amorphous 77.3TiO2·18.4Nb2O5·4.3Ta2O5 by r²SCAN+rVV10 (remark: a learned potential made the glass; this method failed its lab check; its conductivities tend to be low) → Allen-Feldman thermal conductivity at 300 K 1.04 W/(m K), thermal diffusivity at 300 K 0.412 mm²/s
amorphous Si17.5La10.5Hf7O64.9 by r²SCAN+rVV10 (remark: a learned potential made the glass; this method failed its lab check; its conductivities tend to be low) → Allen-Feldman thermal conductivity at 300 K 0.606 W/(m K), thermal diffusivity at 300 K 0.298 mm²/s
amorphous In31.4Al4.3Sn3.5O60.7 by r²SCAN+rVV10 (remark: a learned potential made the glass; this method failed its lab check; its conductivities tend to be low) → Allen-Feldman thermal conductivity at 300 K 0.767 W/(m K), thermal diffusivity at 300 K 0.311 mm²/s
amorphous C73H27 at 2.521 g/cm³ by r²SCAN+rVV10 (remark: a learned potential made the glass; the glass is under strong stress; this method failed its lab check; its conductivities tend to be low) → Allen-Feldman thermal conductivity at 300 K 1.61 W/(m K), thermal diffusivity at 300 K 0.825 mm²/s
amorphous Si26.2Ca10.7O63.1 by r²SCAN+rVV10 (remark: a learned potential made the glass; this method failed its lab check; its conductivities tend to be low) → Allen-Feldman thermal conductivity at 300 K 0.800 W/(m K), thermal diffusivity at 300 K 0.423 mm²/s
amorphous SiN:H (54 at.% Si, 12 at.% N and 34 at.% H, mass density 2.168 g cm⁻³) by r²SCAN+rVV10 (remark: a learned potential made the glass; this method failed its lab check; its conductivities tend to be low) → Allen-Feldman thermal conductivity at 300 K 0.590 W/(m K), thermal diffusivity at 300 K 0.322 mm²/s
amorphous Zr16.5Ta6.3Ti5.6Al4.6O66.9 by r²SCAN+rVV10 (remark: a learned potential made the glass; this method failed its lab check; its conductivities tend to be low) → Allen-Feldman thermal conductivity at 300 K 0.953 W/(m K), thermal diffusivity at 300 K 0.383 mm²/s
amorphous Zr19.1Ta10.3Nb1.9O68.7 by r²SCAN+rVV10 (remark: a learned potential made the glass; this method failed its lab check; its conductivities tend to be low) → Allen-Feldman thermal conductivity at 300 K 0.877 W/(m K), thermal diffusivity at 300 K 0.363 mm²/s
amorphous germanium-antimony-tellurium (13 at.% Ge, 9 at.% Sb and 78 at.% Te) by r²SCAN+rVV10 (remark: a learned potential made the glass; this method failed its lab check; its conductivities tend to be low) → Allen-Feldman thermal conductivity at 300 K 0.136 W/(m K), thermal diffusivity at 300 K 0.120 mm²/s
amorphous Ge25Se55Te20 by r²SCAN+rVV10 (remark: a learned potential made the glass; this method failed its lab check; its conductivities tend to be low) → Allen-Feldman thermal conductivity at 300 K 0.130 W/(m K), thermal diffusivity at 300 K 0.108 mm²/s
amorphous Al56Nb44 oxide by r²SCAN+rVV10 (remark: a learned potential made the glass; this method failed its lab check; its conductivities tend to be low) → Allen-Feldman thermal conductivity at 300 K 0.980 W/(m K), thermal diffusivity at 300 K 0.423 mm²/s
amorphous gallium-germanium-arsenic-tellurium (30 at.% Ga, 14 at.% Ge, 6 at.% As and 50 at.% Te) by r²SCAN+rVV10 (remark: a learned potential made the glass; this method failed its lab check; its conductivities tend to be low) → Allen-Feldman thermal conductivity at 300 K 0.165 W/(m K), thermal diffusivity at 300 K 0.128 mm²/s